1. Si5GeC6 in P31m: PBEsol energy of mixing ΔE_mix (reference states: GeC and SiC, both in space group P-6m2) -0.171 meV/atom